Formula  Case  Theory  Remark  Result
gaseous ZrF4(PMe3)  name: tetrafluoro(trimethylphosphine)zirconium  binary-encounter-Bethe (BEB) theory on Hartree-Fock orbitals with an ωB97M-V threshold  not checked against measurements; Hartree-Fock's electronic state may differ from DFT's  peak total electron-impact ionisation cross-section 17.7 Å²; electron energy E_max at peak ionization cross section 93 eV
gaseous WH2Cl  name: chlorodihydridotungsten  binary-encounter-Bethe (BEB) theory on Hartree-Fock orbitals with an ωB97M-V threshold  not checked against measurements; Hartree-Fock's electronic state may differ from DFT's  peak total electron-impact ionisation cross-section 9.16 Å²; electron energy E_max at peak ionization cross section 68 eV
gaseous HfCl3(NEtMe)  name: trichloro(ethylmethylamido)hafnium  binary-encounter-Bethe (BEB) theory on Hartree-Fock orbitals with an ωB97M-V threshold  not checked against measurements; Hartree-Fock's electronic state may differ from DFT's  peak total electron-impact ionisation cross-section 22.2 Å²; electron energy E_max at peak ionization cross section 74 eV
gaseous SiHMe(OEt)2  name: diethoxy(methyl)silane (DEMS)  binary-encounter-Bethe (BEB) theory on Hartree-Fock orbitals with an ωB97M-V threshold  not checked against measurements  peak total electron-impact ionisation cross-section 19.2 Å²; electron energy E_max at peak ionization cross section 80 eV
gaseous InMe3  name: trimethylindium (TMIn)  binary-encounter-Bethe (BEB) theory on Hartree-Fock orbitals with an ωB97M-V threshold  not checked against measurements  peak total electron-impact ionisation cross-section 13.6 Å²; electron energy E_max at peak ionization cross section 72 eV
gaseous HfCl3(StBu)  name: (tert-butanethiolato)trichlorohafnium  binary-encounter-Bethe (BEB) theory on Hartree-Fock orbitals with an ωB97M-V threshold  not checked against measurements; Hartree-Fock's electronic state may differ from DFT's  peak total electron-impact ionisation cross-section 25.8 Å²; electron energy E_max at peak ionization cross section 72 eV
gaseous BCl2(NMe2)  name: dichloro(dimethylamino)borane  binary-encounter-Bethe (BEB) theory on Hartree-Fock orbitals with an ωB97M-V threshold  not checked against measurements  peak total electron-impact ionisation cross-section 15.0 Å²; electron energy E_max at peak ionization cross section 75 eV
gaseous HtBu-amd  name: N,N'-di-tert-butylacetamidine  binary-encounter-Bethe (BEB) theory on Hartree-Fock orbitals with an ωB97M-V threshold  -  peak total electron-impact ionisation cross-section 29.9 Å²
gaseous Ir(acac)  name: (acetylacetonato)iridium  binary-encounter-Bethe (BEB) theory on Hartree-Fock orbitals with an ωB97M-V threshold  not checked against measurements; Hartree-Fock's electronic state may differ from DFT's  peak total electron-impact ionisation cross-section 21.4 Å²; electron energy E_max at peak ionization cross section 77 eV
gaseous TiCl4(NMe3)  name: tetrachloro(trimethylamine)titanium  binary-encounter-Bethe (BEB) theory on Hartree-Fock orbitals with an ωB97M-V threshold  not checked against measurements; Hartree-Fock's electronic state may differ from DFT's  peak total electron-impact ionisation cross-section 25.0 Å²; electron energy E_max at peak ionization cross section 75 eV
gaseous MgMeCl  name: chloro(methyl)magnesium  binary-encounter-Bethe (BEB) theory on Hartree-Fock orbitals with an ωB97M-V threshold  not checked against measurements  peak total electron-impact ionisation cross-section 9.15 Å²; electron energy E_max at peak ionization cross section 64 eV
gaseous SnOCl  name: chlorooxotin  binary-encounter-Bethe (BEB) theory on Hartree-Fock orbitals with an ωB97M-V threshold  -  peak total electron-impact ionisation cross-section 8.00 Å²
gaseous Pt(PMe3)  name: (trimethylphosphine)platinum  binary-encounter-Bethe (BEB) theory on Hartree-Fock orbitals with an ωB97M-V threshold  not checked against measurements; its ionization threshold is unsure; Hartree-Fock's electronic state may differ from DFT's  peak total electron-impact ionisation cross-section 20.6 Å²; electron energy E_max at peak ionization cross section 69 eV
gaseous SnF(dmamp)  name: (1-dimethylamino-2-methyl-2-propoxo)fluorotin  binary-encounter-Bethe (BEB) theory on Hartree-Fock orbitals with an ωB97M-V threshold  not checked against measurements  peak total electron-impact ionisation cross-section 22.6 Å²; electron energy E_max at peak ionization cross section 80 eV
gaseous CoF4  name: cobalt tetrafluoride  binary-encounter-Bethe (BEB) theory on Hartree-Fock orbitals with an ωB97M-V threshold  not checked against measurements; Hartree-Fock's electronic state may differ from DFT's  peak total electron-impact ionisation cross-section 6.22 Å²; electron energy E_max at peak ionization cross section 131 eV
gaseous IrMe(CO)2  name: dicarbonyl(methyl)iridium  binary-encounter-Bethe (BEB) theory on Hartree-Fock orbitals with an ωB97M-V threshold  not checked against measurements; Hartree-Fock's electronic state may differ from DFT's  peak total electron-impact ionisation cross-section 14.0 Å²; electron energy E_max at peak ionization cross section 82 eV
gaseous AlBr3(PMe3)  name: tribromo(trimethylphosphine)aluminium  binary-encounter-Bethe (BEB) theory on Hartree-Fock orbitals with an ωB97M-V threshold  not checked against measurements  peak total electron-impact ionisation cross-section 26.2 Å²; electron energy E_max at peak ionization cross section 64 eV
gaseous SiCl(NHMe)  name: chloro(methylamido)silicon  binary-encounter-Bethe (BEB) theory on Hartree-Fock orbitals with an ωB97M-V threshold  not checked against measurements  peak total electron-impact ionisation cross-section 11.3 Å²; electron energy E_max at peak ionization cross section 69 eV
gaseous CFCl2I  name: dichlorofluoroiodomethane  binary-encounter-Bethe (BEB) theory on Hartree-Fock orbitals with an ωB97M-V threshold  not checked against measurements  peak total electron-impact ionisation cross-section 12.9 Å²; electron energy E_max at peak ionization cross section 72 eV
gaseous Al(NEt2)  name: (diethylamido)aluminium  binary-encounter-Bethe (BEB) theory on Hartree-Fock orbitals with an ωB97M-V threshold  not checked against measurements  peak total electron-impact ionisation cross-section 16.3 Å²; electron energy E_max at peak ionization cross section 68 eV
gaseous Sb(SiH3)2  name: bis(silyl)antimony  binary-encounter-Bethe (BEB) theory on Hartree-Fock orbitals with an ωB97M-V threshold  not checked against measurements  peak total electron-impact ionisation cross-section 14.0 Å²; electron energy E_max at peak ionization cross section 54 eV
gaseous BI2  name: boron diiodide  binary-encounter-Bethe (BEB) theory on Hartree-Fock orbitals with an ωB97M-V threshold  not checked against measurements  peak total electron-impact ionisation cross-section 12.3 Å²; electron energy E_max at peak ionization cross section 54 eV
gaseous LaCl3(PH3)  name: trichloro(phosphine)lanthanum  binary-encounter-Bethe (BEB) theory on Hartree-Fock orbitals with an ωB97M-V threshold  not checked against measurements; Hartree-Fock's electronic state may differ from DFT's  peak total electron-impact ionisation cross-section 19.2 Å²; electron energy E_max at peak ionization cross section 66 eV
gaseous GeH3(SH)  name: (sulfanyl)germane  binary-encounter-Bethe (BEB) theory on Hartree-Fock orbitals with an ωB97M-V threshold  not checked against measurements  peak total electron-impact ionisation cross-section 8.65 Å²; electron energy E_max at peak ionization cross section 60 eV
gaseous Ru(OH)2  name: dihydroxoruthenium  binary-encounter-Bethe (BEB) theory on Hartree-Fock orbitals with an ωB97M-V threshold  not checked against measurements; Hartree-Fock's electronic state may differ from DFT's  peak total electron-impact ionisation cross-section 8.44 Å²; electron energy E_max at peak ionization cross section 90 eV
gaseous (CH2SiH2)2  name: 1,3-disilacyclobutane  binary-encounter-Bethe (BEB) theory on Hartree-Fock orbitals with an ωB97M-V threshold  -  peak total electron-impact ionisation cross-section 13.0 Å²
gaseous Hf(OEt)3  name: triethoxohafnium  binary-encounter-Bethe (BEB) theory on Hartree-Fock orbitals with an ωB97M-V threshold  not checked against measurements; Hartree-Fock's electronic state may differ from DFT's  peak total electron-impact ionisation cross-section 24.8 Å²; electron energy E_max at peak ionization cross section 80 eV
gaseous SiH(SH)  name: hydrido(sulfanyl)silicon  binary-encounter-Bethe (BEB) theory on Hartree-Fock orbitals with an ωB97M-V threshold  not checked against measurements  peak total electron-impact ionisation cross-section 8.17 Å²; electron energy E_max at peak ionization cross section 56 eV
gaseous RuH(PF3)2  name: hydridobis(trifluorophosphine)ruthenium  binary-encounter-Bethe (BEB) theory on Hartree-Fock orbitals with an ωB97M-V threshold  not checked against measurements; Hartree-Fock's electronic state may differ from DFT's  peak total electron-impact ionisation cross-section 15.4 Å²; electron energy E_max at peak ionization cross section 102 eV
gaseous GaCl3(CO)  name: carbonyltrichlorogallium  binary-encounter-Bethe (BEB) theory on Hartree-Fock orbitals with an ωB97M-V threshold  not checked against measurements  peak total electron-impact ionisation cross-section 13.7 Å²; electron energy E_max at peak ionization cross section 78 eV
gaseous MoF5Cl  name: chloropentafluoromolybdenum  binary-encounter-Bethe (BEB) theory on Hartree-Fock orbitals with an ωB97M-V threshold  not checked against measurements; Hartree-Fock's electronic state may differ from DFT's  peak total electron-impact ionisation cross-section 10.3 Å²; electron energy E_max at peak ionization cross section 112 eV
gaseous Mg(NMe2)2  name: bis(dimethylamido)magnesium  binary-encounter-Bethe (BEB) theory on Hartree-Fock orbitals with an ωB97M-V threshold  not checked against measurements  peak total electron-impact ionisation cross-section 19.4 Å²; electron energy E_max at peak ionization cross section 70 eV